Calculated properties

r2SCAN gives Y3FeAl3Si2 in P-62m a magnetic moment of 0.00 μB/atom.
r2SCAN+rVV10 predicts that CaPb2SnTe2Se2 in P4/mmm has a modulus of rigidity of 28 GPa and a modulus of elasticity of 70 GPa.
r2SCAN+U gives MgVO2 in C2/m a modulus of rigidity of 118 GPa.
r2SCAN predicts that the (032) face of Ni13Pt2 in P-1 has a γ_surf of 1.91 J/m2.
r2SCAN+rVV10 gives half-Heusler yttrium platinum bismuthide a modulus of rigidity of 48 GPa and a modulus of elasticity of 124 GPa.
r2SCAN gives InW2N5 in Pnnm a magnetic moment of 0.00 μB/atom.
r2SCAN+U predicts that MnScThO5 in P2_1/c has an E_f of -3.39 eV/atom.
the study of doping limits (r2SCAN, against HSE06's band edges) gives Mg3Sb2 in Ia-3 a p-type Fermi-level pinning energy above the valence-band maximum of 0.50 eV and an E_C − E_F at the n-type doping limit of -0.12 eV.